Simulation summary

ZnScAlO4 (P2/m) by HSE06 -> HSE06 minimum same-k energy spacing from the lowest conduction band to the next near the conduction band minimum (up to 5 eV) 0.72 eV
monoclinic GaAlO3 (C2/m) by HSE06 -> HSE06 minimum same-k energy spacing from the lowest conduction band to the next near the conduction band minimum (up to 5 eV) 2.37 eV
tetragonal Cl2 O3 Si2 (#122) by HSE06 -> HSE06 minimum same-k energy spacing from the lowest conduction band to the next near the conduction band minimum (up to 5 eV) 1.52 eV
orthorhombic Ba1 Ge1 O5 Si1 (#19), carriers: electrons by HSE06 -> HSE06 minimum same-k energy spacing from the lowest conduction band to the next near the conduction band minimum (up to 5 eV) 0.60 eV
monoclinic As2 Ba2 O7 (#15), carriers: electrons by HSE06 -> HSE06 minimum same-k energy spacing from the lowest conduction band to the next near the conduction band minimum (up to 5 eV) 1.15 eV
SrSiO2(OH)2 (Cc) by HSE06 -> HSE06 minimum same-k energy spacing from the lowest conduction band to the next near the conduction band minimum (up to 5 eV) 1.43 eV
BaMg2ZnGa2Ge2O10F2 (C2), carriers: electrons by HSE06 -> HSE06 minimum same-k energy spacing from the lowest conduction band to the next near the conduction band minimum (up to 5 eV) 1.46 eV
triclinic Ba1 Cl2 Ga2 Ge2 Mg3 O10 (#2) by HSE06 -> HSE06 minimum same-k energy spacing from the lowest conduction band to the next near the conduction band minimum (up to 5 eV) 0.29 eV
X2 phase Y₂SiO₅, carriers: electrons by HSE06 -> HSE06 minimum same-k energy spacing from the lowest conduction band to the next near the conduction band minimum (up to 5 eV) 0.44 eV
monoclinic Al4 Ge3 O12 (#10) by HSE06 -> HSE06 minimum same-k energy spacing from the lowest conduction band to the next near the conduction band minimum (up to 5 eV) 1.44 eV
trigonal Ge1 O3 Zn1 (#151) by HSE06 -> HSE06 minimum same-k energy spacing from the lowest conduction band to the next near the conduction band minimum (up to 5 eV) 1.12 eV
monoclinic Al2 Ga4 O9 (#12) by HSE06 -> HSE06 minimum same-k energy spacing from the lowest conduction band to the next near the conduction band minimum (up to 5 eV) 2.69 eV
orthorhombic O4 S1 Sr1 (#63) by HSE06 -> HSE06 minimum same-k energy spacing from the lowest conduction band to the next near the conduction band minimum (up to 5 eV) 2.07 eV
trigonal Ca3 Cd1 Mg1 O5 (#156) by HSE06 -> HSE06 minimum same-k energy spacing from the lowest conduction band to the next near the conduction band minimum (up to 5 eV) 1.55 eV
Be2GaPN4 (Pmn21) by HSE06 -> HSE06 minimum same-k energy spacing from the lowest conduction band to the next near the conduction band minimum (up to 5 eV) 0.64 eV
tetragonal Ca3 Cd1 O4 (#139) by HSE06 -> HSE06 minimum same-k energy spacing from the lowest conduction band to the next near the conduction band minimum (up to 5 eV) 2.09 eV
trigonal C2 Sr1 (#152) by HSE06 -> HSE06 minimum same-k energy spacing from the lowest conduction band to the next near the conduction band minimum (up to 5 eV) 1.05 eV
tetragonal Al1 Ca1 Nd1 O4 (#107) by HSE06 (remark: without spin-orbit coupling) -> HSE06 minimum same-k energy spacing from the lowest conduction band to the next near the conduction band minimum (up to 5 eV) 1.79 eV
CaScAl3O7 (P21) by HSE06 -> HSE06 minimum same-k energy spacing from the lowest conduction band to the next near the conduction band minimum (up to 5 eV) 0.68 eV
orthorhombic Al2 Be1 Ga1 Ge1 N5 (#36) by HSE06 -> HSE06 minimum same-k energy spacing from the lowest conduction band to the next near the conduction band minimum (up to 5 eV) 0.99 eV
rhombohedral Au1 O2 Y1 (#166) by HSE06 -> HSE06 minimum same-k energy spacing from the lowest conduction band to the next near the conduction band minimum (up to 5 eV) 2.11 eV
GaTaO4 (I41md) by HSE06 -> HSE06 minimum same-k energy spacing from the lowest conduction band to the next near the conduction band minimum (up to 5 eV) 0.81 eV
PbAs2O6 (C2/c) by HSE06 -> HSE06 minimum same-k energy spacing from the lowest conduction band to the next near the conduction band minimum (up to 5 eV) 0.24 eV
Ga5IrSi3O15 (P21/m), carriers: electrons by HSE06 -> HSE06 minimum same-k energy spacing from the lowest conduction band to the next near the conduction band minimum (up to 5 eV) 0.86 eV